First-principles data

formula; method; remark; monolayer binding energy per adatom, relative to atoms in vacuum, for the first ML (> 0 if bound) [eV]; energy of the substrate-capped first monolayer relative to the uncapped overlayer, per film atom [eV]
pseudomorphic Pt film on Fe(100); DFT-PBEsol; "the same calculation in r2SCAN+rVV10 missed its lab check on wetting; the program warned about an electronic state"; 7.12; 0.45